Computed values

* titanium dioxide (TiO₂) (space group No. 180), under biaxial strain of -1.5% in the (11-20) plane: DFT (PBEsol) lowest optical phonon at the zone centre (negative if imaginary) -48.01 cm⁻¹, mean electronic relative permittivity 3.663, long-wavelength refractive index (mean over directions) 1.914; vs observed: unstrained TiO2 (anatase, I41/amd): refractive index = 2.554 (at 589 nm); unstrained TiO2 (rutile, P42/mnm): electronic permittivity = 7.33 (low temperature)
* InSi₂VO₈ (space group No. 119): SevenNet-l3i5 (machine-learned potential) lowest optical phonon at the zone centre (negative if imaginary) 135.1 cm⁻¹
* Ga2TeSe (space group R3m), -3.6% biaxial strain in the (0001) plane, other dimensions held: PET-OMAD-S+D3(BJ) (machine-learned potential) lowest optical phonon at the zone centre (negative if imaginary) 43.52 cm⁻¹
* La3YAl4O12 (space group Im-3m): DFT (PBEsol) lowest optical phonon at the zone centre (negative if imaginary) -143.6 cm⁻¹